First-principles data

r2SCAN-L run on Ti5Ir7 (P-3m1) finished: electronic DOS in a window of about ±0.4 eV centered on the Fermi energy = 1.172 states/eV per atom
DFT-r2SCAN run on NbRu3O8 (C2/m), external pressure of 20 GPa finished: electronic DOS in a window of about ±0.4 eV centered on the Fermi energy = 0.602 states/eV per atom
DFT-r2SCAN run on Ti3NbSi2 (Cmcm) finished: electronic DOS in a window of about ±0.4 eV centered on the Fermi energy = 0.549 states/eV per atom, energy per atom referenced to the Fmm2 atomic arrangement = 0.045 meV/atom
HISS run on Ir2Pt2Ni3Al7 (P4/mmm) finished: electronic DOS in a window of about ±0.4 eV centered on the Fermi energy = 0.228 states/eV per atom
TASK run on In4B3As7 (R3m) finished: electronic DOS in a window of about ±0.4 eV centered on the Fermi energy = 0.043 states/eV per atom
vdW-DF-cx run on Sc3IrZn2 (I4/mmm) finished: electronic DOS in a window of about ±0.4 eV centered on the Fermi energy = 0.602 states/eV per atom
DFT-r2SCAN run on InSb (Pmna) finished: electronic DOS in a window of about ±0.4 eV centered on the Fermi energy = 0.499 states/eV per atom
SCAN run on HfSi6CGe6 (Cm) finished: electronic DOS in a window of about ±0.4 eV centered on the Fermi energy = 0.161 states/eV per atom
HISS run on TiNb2WCo2 (I4mm), under biaxial strain of +1.5% in the (001) plane finished: electronic DOS in a window of about ±0.4 eV centered on the Fermi energy = 0.594 states/eV per atom, E(ε) − E(0) = 9.854 meV/atom, mean in-plane stress σ_∥ (positive = tensile) = 7.152 GPa
MS0 run on Ga7P2Bi4Sb (R3m) finished: electronic DOS in a window of about ±0.4 eV centered on the Fermi energy = 0.103 states/eV per atom
HSE03 run on HfTa3SiC2 (Cmcm) finished: electronic DOS in a window of about ±0.4 eV centered on the Fermi energy = 0.315 states/eV per atom
DFT-PBEsol run on La2Fe2SiGe3 (P1) finished: electronic DOS in a window of about ±0.4 eV centered on the Fermi energy = 0.596 states/eV per atom, energy per atom referenced to the Pm atomic arrangement = 31.97 meV/atom
DFT (LDA) run on C12H12Cl4AuN2 (P-1), external pressure of 1.5 GPa finished: electronic DOS in a window of about ±0.4 eV centered on the Fermi energy = 0.111 states/eV per atom
GAM run on Co4CuSe8 (F-43m), under biaxial strain of -1% in the (111) plane finished: electronic DOS in a window of about ±0.4 eV centered on the Fermi energy = 0.701 states/eV per atom, E(ε) − E(0) = 0.851 meV/atom, mean in-plane stress σ_∥ (positive = tensile) = -0.657 GPa
HSE06+D3(BJ) run on Zr2Pt2Se5Te3 (P3m1), under biaxial strain of -2.4% in the (0001) plane finished: electronic DOS in a window of about ±0.4 eV centered on the Fermi energy = 0.182 states/eV per atom
LAK run on ordered CGe0.25Si1.75 (P3m1) finished: electronic DOS in a window of about ±0.4 eV centered on the Fermi energy = 0.130 states/eV per atom
DFT-r2SCAN run on Mg3Y3Hg3TlIn2 (Imm2), applied [010]–[001] shear of +0.75% finished: electronic DOS in a window of about ±0.4 eV centered on the Fermi energy = 0.307 states/eV per atom, E(ε) − E(0) = 0.084 meV/atom, τ_shear = 0.160 GPa
PBEsol+SOC run on CaPbCu4O6 (Pmm2) finished: electronic DOS in a window of about ±0.4 eV centered on the Fermi energy = 0.322 states/eV per atom
BEEF-vdW run on Mg2NiGa3 (R-3m) finished: electronic DOS in a window of about ±0.4 eV centered on the Fermi energy = 0.352 states/eV per atom
AM05 run on bcc Fe (Im-3m), 120-degree spiral spin configuration finished: electronic DOS in a window of about ±0.4 eV centered on the Fermi energy = 1.247 states/eV per atom, maximum local spin moment = 1.913 Bohr magnetons, total energy with respect to the ferromagnetically initialised state = 135.4 meV per Fe atom [experiment: Fe (Im-3m): ordered moment = 2.2 μB (for Fe, polarized neutron diffraction)]
DFT-r2SCAN run on InAu2Sb (Pm) finished: electronic DOS in a window of about ±0.4 eV centered on the Fermi energy = 0.388 states/eV per atom
DFT-r2SCAN run on V2Re2STe7 (P3m1) finished: electronic DOS in a window of about ±0.4 eV centered on the Fermi energy = 0.448 states/eV per atom, near-E_F spin polarization = 57.80 %, maximum local spin moment = 1.382 Bohr magnetons
SOGGA run on NiCu8In5 (Amm2) finished: electronic DOS in a window of about ±0.4 eV centered on the Fermi energy = 0.285 states/eV per atom
DFT-PBEsol run on Cu2CdGeS2Te2 (Ama2), under biaxial strain of +1.6% in the (100) plane finished: electronic DOS in a window of about ±0.4 eV centered on the Fermi energy = 0.197 states/eV per atom, E(ε) − E(0) = 3.911 meV/atom, mean in-plane stress σ_∥ (positive = tensile) = 1.620 GPa
DFT-PBEsol run on Ni7PdIn4 (P-6m2) finished: electronic DOS in a window of about ±0.4 eV centered on the Fermi energy = 0.828 states/eV per atom
DFT-r2SCAN run on Nb6Cr7 (R-3m) finished: electronic DOS in a window of about ±0.4 eV centered on the Fermi energy = 0.935 states/eV per atom
BEEF-vdW run on Ta2OsIr2NiZn2 (C222), ordered P-4m2 structure finished: electronic DOS in a window of about ±0.4 eV centered on the Fermi energy = 0.449 states/eV per atom
DFT-PBEsol run on FeCu12In3 (P4/mmm) finished: electronic DOS in a window of about ±0.4 eV centered on the Fermi energy = 0.445 states/eV per atom, near-E_F spin polarization = -35.78 %, maximum local spin moment = 2.643 Bohr magnetons
DFT-r2SCAN run on KLiAgF6 (P-31c) (remark: doubtful: the average over energy may be far from the value at the Fermi level itself, and can even change the other way) finished: electronic DOS in a window of about ±0.4 eV centered on the Fermi energy = 0.607 states/eV per atom
DFT-r2SCAN run on Au8In2Bi (P-1), +1.6% biaxial strain in (100), no Poisson relaxation finished: electronic DOS in a window of about ±0.4 eV centered on the Fermi energy = 0.314 states/eV per atom
HSE12s run on Fe2Rh8Zn2SnPb3 (I4/mmm), +1.6% uniaxial deformation along [001], cell otherwise fixed (remark: doubtful: the run may have ended in a false, metastable or unconverged electronic or spin state) finished: electronic DOS in a window of about ±0.4 eV centered on the Fermi energy = 0.297 states/eV per atom, near-E_F spin polarization = -27.28 %, maximum local spin moment = 3.818 Bohr magnetons
DFT-r2SCAN run on In2SnS (Cm) finished: electronic DOS in a window of about ±0.4 eV centered on the Fermi energy = 0.307 states/eV per atom, energy per atom referenced to the I-42d atomic arrangement = 101.4 meV/atom